adsorbed layer of I atoms on Si-terminated C54-TiSi2(111) (surface cell area 1.36 nm²) was studied in RPBE//rev-vdW-DF2 (remark: not checked against measurements), where its mean formation energy per adsorbate at 0.7 per nm², against I2(g) equals -0.97 eV, its mean formation energy per adsorbate at 2.2 per nm², against I2(g) equals -0.90 eV, its mean formation energy per adsorbate at 3.7 per nm², against I2(g) equals -0.94 eV, its mean formation energy per adsorbate at 4.4 per nm², against I2(g) equals -0.93 eV, its mean formation energy per adsorbate at 5.1 per nm², against I2(g) equals -0.81 eV and its mean formation energy per adsorbate at 5.9 per nm², against I2(g) equals -0.75 eV.
Within r2SCAN+rVV10, ZnMe2 adsorbed on bare anatase TiO2(101) (coverage 0.86 per nm², intact) is found to have a shortest Zn(adsorbate)-Ti(surface) bond length of 3.22 Å and a largest change in d(Zn–C) from the free to the adsorbed molecule of 0.031 Å.
Within CCSD(T)//ωB97X-D3(BJ), the gas-phase dissociative electron attachment e⁻ + PH2(NMe2) → PH(NMe2) + H⁻ (remark: not checked against measurements) is found to have an Eth (thermochemical, 0 K) of 2.42 eV.
PFO(a) → PO(a) + F(a) on the Mo(110) facet was studied in rev-vdW-DF2, where its P-F bond length in the transition state (breaking bond) equals 1.93 Å, its abs(ν_imag) at the TS, rigid slab equals 65 cm-1, its q_Bader(ads) at the TS equals -1.22 e and its change in forward activation energy on including zero-point energy equals -0.05 eV.
the MoSe2 (bottom)/H-MoSTe (top) bilayer with AbA BaB stacking and S-Mo-Te planes in ascending order (anion positions in capital letters, lowest plane first, strained to remove the lattice mismatch) was studied in HSE06 on r2SCAN+rVV10 geometries (remark: not checked against measurements), where its computed bandgap equals 0.90 eV.
The reaction Al-O + H2O → Al-OH + H-O of one molecule with one Al-O bond in amorphous Al2SiO5 (at one 1.8 Å bond picked as typical, with the attacked Al bonded to 4 O, and the leaving O to 3 Al at angles of 123° and 127° to the bond, with the molecule beside it, before it reacts) was studied in r2SCAN+rVV10 (remark: a learned potential made the glass; other bonds change too), where its Bader effective charge of the Al being attacked equals 2.51 e, its Bader charge on the leaving O atom equals -1.66 e, its atoms-in-molecules (AIM) net charge of the molecule's oxygen equals -1.42 e and its AIM charge on the hydrogen atom being transferred equals 0.64 e.
Within r2SCAN+rVV10, a surface In atom (bonded to 5 O, and to S of the adsorbate; 0.8 Å below the adsorbate-free surface's top heavy atom; one of 2 alike) beside reacted EtSH (split into C2H5S (on In) and H (on O)) on bixbyite In2O3 exposing an adsorbate-free (111) plane (coverage 0.56 × 10¹⁴ cm⁻²) (remark: other products may be lower) is found to have a minimum In–O bond length of 2.13 Å, a maximum In–O bond length of 2.33 Å and an In(surface)-S(adsorbate) bond distance of 2.65 Å.
the Σ7 (0001) twist grain boundary in hcp Re was studied in PBEsol (remark: not checked against measurements; the work of separation may be too high; may not be converged), where its work of separation per unit area equals 5.01 J m-2.
Within r2SCAN molecular dynamics, one impact of a neutral 35 eV Ar atom on p(2×2)-reconstructed clean Si(100) with buckled dimers (incident perpendicular to a 0 K slab, targeted 0.1 Å from the uppermost Si atom, undeflected path passing 0.10 Å from a top Si atom and 1.82 Å from one 1.4 Å below the top, depths positive below and negative above the uppermost host atom) (remark: one trajectory, not a mean) is found to have a slab kinetic energy at 81.6 fs of 17.22 eV, a slab kinetic energy at 162.9 fs of 8.60 eV, a slab kinetic energy at 240 fs of 8.09 eV, a slab kinetic energy at 296.8 fs of 7.66 eV, a slab kinetic energy at 350.8 fs of 7.72 eV and a slab kinetic energy at 392.8 fs of 8.07 eV.
the gas-phase reaction AsBr2 → AsBr + Br was studied in r2SCAN-D4//PBE0-D3(BJ), where its bond dissociation energy at 298 K (as an enthalpy) equals 261.3 kJ/mol.
Within ωB97M-V//ωB97X-D3(BJ), the gas-phase insertion pathway from WCl5 + SiCl2 to W(SiCl3)Cl4 (remark: this method missed its lab check on transition metals' reaction enthalpies; strong spin-orbit coupling is left out) is found to have a ΔrH(298 K) of -152.2 kJ/mol, a free enthalpy of reaction ΔrG at 100 °C and 1 bar of -86.7 kJ/mol, a free enthalpy of reaction ΔrG at 200 °C and 1 bar of -68.7 kJ/mol, a free enthalpy of reaction ΔrG at 300 °C and 1 bar of -51.0 kJ/mol and a free enthalpy of reaction ΔrG at 400 °C and 1 bar of -33.3 kJ/mol.
Within r²SCAN, a Ga atom (bonded to 4 O; 3.87 Å from the defect) at interstitial H (charge +1; as a hydroxyl; nearest metals Zn at 2.3 Å, Zn at 2.4 Å, Zn at 2.5 Å, In at 2.5 Å and In at 2.7 Å) in amorphous InGaZnO4 (remark: not checked against measurements; a learned potential made the glass; without the cell's charged background, about 0.2 eV higher per unit of positive charge; with the core hole its sign may differ) is found to have an initial-state Ga 1s core-level shift (CLS) from the mean Ga binding energy in the defect-free film of -0.40 eV and a Ga 1s BE shift (initial state only, same atom, defective minus pristine) of 0.01 eV.